Task: estimate the PBEsol result for the band of the skeletal bend at CH bonded to two C and Hf (the lower in wavenumber of 2 such; 2 modes per cell) at the reacting site after the step O-Hf(C5H5)(NMe2)(OH)* + H2O → O-Hf(C5H5)(OH)2* + HNMe2 (earlier: HfCp(NMe2)3 binds at O-H and loses NMe2 as HNMe2, then H2O replaces the grafted group's NMe2 with OH, releasing HNMe2) on α-cristobalite SiO2(101) with 4.9 single silanols per nm² (1.6 nm² cell) (remark: not checked against measurements; the product may have lower forms; rough, from few k-points).
Answer: I_IR per cell (in-plane, x + y) 5.0 km/mol

Q: What does PBEsol give for the band of the C-C stretch of CH2 bonded to C and Si (mixed with the C-C stretch of CH3 bonded to C; rock of CH3 bonded to C; the lower in wavenumber of 2 such; one mode per cell) at the reacting site after the step Si-H* + Si(nPr)Cl3 → Si-Si(nPr)Cl2* + HCl on Si(100)-(2×1), with one H on each dimer atom (1.2 nm² cell) (remark: not checked against measurements; the product may have lower forms; rough, from few k-points)?
A: The I_IR per cell (in-plane, x + y) is 0.4 km/mol.